First-principles data

| Formula | Symmetry | Theory | Volumetric mass density [g/cm3] | E$_{hull}$ (compound itself excluded from the hull) [meV/atom] | Cohesive energy [eV per atom] | measured |
|---|---|---|---|---|---|---|
| LiAlCr2N4 | Pnnm | r²SCAN | 5.13 | 120 | 4.78 | - |
| β-CrO(OH) | Pmn2$_1$ | r2SCAN+rVV10 | 4.57 | -14 | 4.93 | CrO(OH) (bracewellite, Pnma): density = 4.286 g/cm³ (X-ray density) |